Task: estimate the PET-OMat-S (machine-learned potential) result for HgCdSSe (P63mc).
Answer: elastic stiffness coefficient c44 12.96 GPa, isotropic Poisson ratio (VRH) 0.354, speed of sound (longitudinal, polycrystalline) 3.272 km s⁻¹, v_t (polycrystal) 1.554 km s⁻¹ and Θ_D (elastic) 170.5 K

Q: What does GGA-PBEsol give for Ni3Zn3Al (R-3m)?
A: The elastic stiffness coefficient c44 is 43.37 GPa, the isotropic Poisson ratio (VRH) is 0.341, the speed of sound (longitudinal, polycrystalline) is 5.385 km s⁻¹, the v_t (polycrystal) is 2.648 km s⁻¹ and the Θ_D (elastic) is 378.4 K.

Q: What does SevenNet-0 (machine-learned potential) give for SrNiCu2 (R-3m)?
A: The elastic stiffness coefficient c44 is 11.87 GPa, the isotropic Poisson ratio (VRH) is 0.319, the speed of sound (longitudinal, polycrystalline) is 3.967 km s⁻¹, the v_t (polycrystal) is 2.047 km s⁻¹ and the Θ_D (elastic) is 254.8 K.

Task: estimate the PET-OMat-S+D3(BJ) (machine-learned potential) result for CsBiSTe (R3m).
Answer: elastic stiffness coefficient c44 20.02 GPa, isotropic Poisson ratio (VRH) 0.279, speed of sound (longitudinal, polycrystalline) 3.020 km s⁻¹, v_t (polycrystal) 1.672 km s⁻¹ and Θ_D (elastic) 169.9 K

Task: estimate the MACE-MPA-0 (machine-learned potential) result for AuMn2Zn (I-4m2) (remark: not the ground state).
Answer: elastic stiffness coefficient c44 54.16 GPa, isotropic Poisson ratio (VRH) 0.329, speed of sound (longitudinal, polycrystalline) 3.803 km s⁻¹, v_t (polycrystal) 1.918 km s⁻¹ and Θ_D (elastic) 260.1 K

Q: What does PET-OMAD-S (machine-learned potential) give for AgCd2GaSe4 (I-42m)?
A: The elastic stiffness coefficient c44 is 23.87 GPa, the isotropic Poisson ratio (VRH) is 0.354, the speed of sound (longitudinal, polycrystalline) is 3.660 km s⁻¹, the v_t (polycrystal) is 1.740 km s⁻¹ and the Θ_D (elastic) is 196.3 K.

Q: What does MACE-MPA-0 (machine-learned potential) give for PdCu6Ge (P-6m2)?
A: The elastic stiffness coefficient c44 is 31.73 GPa, the isotropic Poisson ratio (VRH) is 0.367, the speed of sound (longitudinal, polycrystalline) is 4.476 km s⁻¹, the v_t (polycrystal) is 2.049 km s⁻¹ and the Θ_D (elastic) is 293.4 K.

Q: What does PET-OMat-S (machine-learned potential) give for MnTlAl2 (I4/mmm) (remark: not the ground state)?
A: The elastic stiffness coefficient c44 is 11.73 GPa, the isotropic Poisson ratio (VRH) is 0.181, the speed of sound (longitudinal, polycrystalline) is 2.634 km s⁻¹, the v_t (polycrystal) is 1.644 km s⁻¹ and the Θ_D (elastic) is 208.9 K.

Task: estimate the PET-OMat-S (machine-learned potential) result for Ag9Pt (P4/mmm).
Answer: elastic stiffness coefficient c44 37.73 GPa, isotropic Poisson ratio (VRH) 0.378, speed of sound (longitudinal, polycrystalline) 3.444 km s⁻¹, v_t (polycrystal) 1.525 km s⁻¹ and Θ_D (elastic) 197.3 K

Q: What does PET-MAD-S 1.6 (machine-learned potential) give for BeHgGe2As4 (I-42m)?
A: The elastic stiffness coefficient c44 is 48.95 GPa, the isotropic Poisson ratio (VRH) is 0.262, the speed of sound (longitudinal, polycrystalline) is 4.386 km s⁻¹, the v_t (polycrystal) is 2.491 km s⁻¹ and the Θ_D (elastic) is 292.1 K.

In experiments on CaMoO4 (I41/a), the C44 is 36.9 GPa (single crystal, 293 K), the Poisson's ratio is 0.286 (tetragonal, single crystal, 298 K, Hill average of single-crystal constants, adiabatic, ultrasonic pulse), the longitudinal speed of sound is 5.601 km/s (tetragonal, single crystal, 298 K, Hill average of single-crystal constants, adiabatic, ultrasonic pulse), the transverse speed of sound is 3.066 km/s (tetragonal, single crystal, 298 K, Hill average of single-crystal constants, adiabatic, ultrasonic pulse) and the Debye temperature is 432.8 K (298 K, from elastic constants, Hill average from single-crystal elastic constants, ultrasonic pulse).
Q: What does GGA-PBEsol give for powellite (CaMoO4)?
A: The elastic stiffness coefficient c44 is 33.00 GPa, the isotropic Poisson ratio (VRH) is 0.306, the speed of sound (longitudinal, polycrystalline) is 5.498 km s⁻¹, the v_t (polycrystal) is 2.905 km s⁻¹ and the Θ_D (elastic) is 413.4 K.

Task: estimate the PET-OMAD-S (machine-learned potential) result for ordered Hf0.5Ti0.5O2 (I41/amd).
Answer: elastic stiffness coefficient c44 22.57 GPa, highest Γ-point phonon frequency of the simulation cell 907.4 cm^-1, isotropic Poisson ratio (VRH) 0.387, speed of sound (longitudinal, polycrystalline) 6.298 km s⁻¹, v_t (polycrystal) 2.700 km s⁻¹ and Θ_D (elastic) 397.1 K

Q: What does PET-OMAD-S (machine-learned potential) give for CaMg2Ag4 (I4/mmm)?
A: The elastic stiffness coefficient c44 is 18.83 GPa, the isotropic Poisson ratio (VRH) is 0.320, the speed of sound (longitudinal, polycrystalline) is 3.858 km s⁻¹, the v_t (polycrystal) is 1.985 km s⁻¹ and the Θ_D (elastic) is 244.9 K.

Q: What does PET-OMAD-S (machine-learned potential) give for Y2ScGa6 (P6/mmm)?
A: The elastic stiffness coefficient c44 is 50.77 GPa, the isotropic Poisson ratio (VRH) is 0.248, the speed of sound (longitudinal, polycrystalline) is 4.721 km s⁻¹, the v_t (polycrystal) is 2.732 km s⁻¹ and the Θ_D (elastic) is 335.9 K.

Q: What does SevenNet-0 (machine-learned potential) give for Rb4SnP2 (R-3m)?
A: The elastic stiffness coefficient c44 is 3.74 GPa, the isotropic Poisson ratio (VRH) is 0.332, the speed of sound (longitudinal, polycrystalline) is 2.483 km s⁻¹, the v_t (polycrystal) is 1.244 km s⁻¹ and the Θ_D (elastic) is 120.0 K.

Q: What does SevenNet-0 (machine-learned potential) give for ZnAl3 (I4/mmm)?
A: The elastic stiffness coefficient c44 is 9.54 GPa, the isotropic Poisson ratio (VRH) is 0.418, the speed of sound (longitudinal, polycrystalline) is 4.675 km s⁻¹, the v_t (polycrystal) is 1.758 km s⁻¹ and the Θ_D (elastic) is 234.2 K.

Task: estimate the GFN1-xTB (tight binding) result for In6P5As (P-4m2).
Answer: elastic stiffness coefficient c44 29.16 GPa, isotropic Poisson ratio (VRH) 0.343, empirically estimated Vickers hardness 3.454 GPa, speed of sound (longitudinal, polycrystalline) 4.493 km s⁻¹, v_t (polycrystal) 2.197 km s⁻¹ and Θ_D (elastic) 245.4 K

Q: What does PET-MAD-S 1.6 (machine-learned potential) give for Ta2VMo2 (R-3m)?
A: The elastic stiffness coefficient c44 is 69.27 GPa, the isotropic Poisson ratio (VRH) is 0.325, the speed of sound (longitudinal, polycrystalline) is 4.585 km s⁻¹, the v_t (polycrystal) is 2.337 km s⁻¹ and the Θ_D (elastic) is 308.1 K.

Task: estimate the SevenNet-l3i5 (machine-learned potential) result for LaHfBiO6 (P312).
Answer: elastic stiffness coefficient c44 48.40 GPa, isotropic Poisson ratio (VRH) 0.328, speed of sound (longitudinal, polycrystalline) 4.853 km s⁻¹, v_t (polycrystal) 2.455 km s⁻¹ and Θ_D (elastic) 328.7 K

Task: estimate the GGA-PBEsol result for In4Al2PBi5 (P3m1).
Answer: elastic stiffness coefficient c44 14.04 GPa, isotropic Poisson ratio (VRH) 0.318, speed of sound (longitudinal, polycrystalline) 3.104 km s⁻¹, v_t (polycrystal) 1.605 km s⁻¹ and Θ_D (elastic) 165.7 K

Q: What does PET-OMAD-S (machine-learned potential) give for Nb3CN2 (P-62m)?
A: The elastic stiffness coefficient c44 is 159.7 GPa, the isotropic Poisson ratio (VRH) is 0.247, the speed of sound (longitudinal, polycrystalline) is 8.012 km s⁻¹, the v_t (polycrystal) is 4.645 km s⁻¹ and the Θ_D (elastic) is 693.2 K.

Q: What does EAM (force field) give for CoNi3Cu2 (P3m1)?
A: The elastic stiffness coefficient c44 is 61.92 GPa, the isotropic Poisson ratio (VRH) is 0.293, the speed of sound (longitudinal, polycrystalline) is 5.267 km s⁻¹, the v_t (polycrystal) is 2.850 km s⁻¹ and the Θ_D (elastic) is 422.7 K.

Task: estimate the PET-MAD-S 1.6 (machine-learned potential) result for HfRh4Zn2Al (P4/mmm).
Answer: elastic stiffness coefficient c44 103.8 GPa, isotropic Poisson ratio (VRH) 0.289, speed of sound (longitudinal, polycrystalline) 5.257 km s⁻¹, v_t (polycrystal) 2.863 km s⁻¹ and Θ_D (elastic) 392.0 K

Task: estimate the GGA-PBEsol result for ordered LuTe0.5S0.5 (R3m).
Answer: elastic stiffness coefficient c44 76.24 GPa, isotropic Poisson ratio (VRH) 0.249, speed of sound (longitudinal, polycrystalline) 4.113 km s⁻¹, v_t (polycrystal) 2.378 km s⁻¹ and Θ_D (elastic) 279.9 K

Task: estimate the GGA-PBEsol result for Sr2CaCu (P4mm).
Answer: elastic stiffness coefficient c44 12.63 GPa, Drude ħω_p (rms average over x, y and z) 3.375 eV, unscreened plasma energy in the basal plane 3.159 eV, c-axis Drude plasma frequency 3.770 eV, ⟨ρλ⟩ (orientational average) 20.21 10⁻¹⁶ Ω m² and (ρλ)_ab 21.32 10⁻¹⁶ Ω m²

Q: What does GGA-PBEsol give for TiNiCuIn (F-43m)?
A: The elastic stiffness coefficient c44 is 82.89 GPa, the isotropic Poisson ratio (VRH) is 0.351, the speed of sound (longitudinal, polycrystalline) is 5.121 km s⁻¹, the v_t (polycrystal) is 2.452 km s⁻¹ and the Θ_D (elastic) is 339.4 K.

Q: What does GGA-PBEsol give for chalcopyrite MgSiAs2?
A: The elastic stiffness coefficient c44 is 40.95 GPa, the highest Γ-point phonon frequency of the simulation cell is 389.2 cm^-1, the isotropic Poisson ratio (VRH) is 0.311, the speed of sound (longitudinal, polycrystalline) is 5.239 km s⁻¹, the v_t (polycrystal) is 2.742 km s⁻¹ and the Θ_D (elastic) is 319.4 K.

Task: estimate the MACE-MPA-0 (machine-learned potential) result for Na2CdSnSe4 (I-4).
Answer: elastic stiffness coefficient c44 11.38 GPa, isotropic Poisson ratio (VRH) 0.373, speed of sound (longitudinal, polycrystalline) 3.063 km s⁻¹, v_t (polycrystal) 1.380 km s⁻¹ and Θ_D (elastic) 146.5 K

Task: estimate the GFN1-xTB (tight binding) result for Al2B6N5P3 (P3m1).
Answer: elastic stiffness coefficient c44 88.87 GPa, isotropic Poisson ratio (VRH) 0.270, speed of sound (longitudinal, polycrystalline) 10.41 km s⁻¹, v_t (polycrystal) 5.843 km s⁻¹ and Θ_D (elastic) 908.0 K

Task: estimate the PET-MAD-S 1.6+D3(BJ) (machine-learned potential) result for Mg2Ga2Se5 (P-3m1).
Answer: elastic stiffness coefficient c44 14.78 GPa and isotropic Poisson ratio (VRH) 0.225

Q: What does SevenNet-l3i5 (machine-learned potential) give for CoAg2SnTe4 (I-42m) (remark: not the ground state)?
A: The elastic stiffness coefficient c44 is 12.17 GPa, the isotropic Poisson ratio (VRH) is 0.413, the speed of sound (longitudinal, polycrystalline) is 2.907 km s⁻¹, the v_t (polycrystal) is 1.121 km s⁻¹ and the Θ_D (elastic) is 120.0 K.

Task: estimate the PET-MAD-S 1.6 (machine-learned potential) result for SnGe3Si8 (P3m1).
Answer: elastic stiffness coefficient c44 41.26 GPa, isotropic Poisson ratio (VRH) 0.251, empirically estimated Vickers hardness 6.988 GPa, speed of sound (longitudinal, polycrystalline) 6.258 km s⁻¹, v_t (polycrystal) 3.611 km s⁻¹ and Θ_D (elastic) 426.7 K